Calculated properties

Mg2Cd5HgS8 [Fmm2] was studied in PBEsol+D3, where its conduction-band effective mass equals 0.15 m_0.
A selenium-on-arsenic substitution (site 1 of 3) in Al6GaAs7 [R3, No. 146] (1 of 28 replaced) was studied in hybrid DFT (HSE06) (remark: doubtful: it includes the strain energy of another functional's geometry), where its energy of substitution equals 0.8 eV.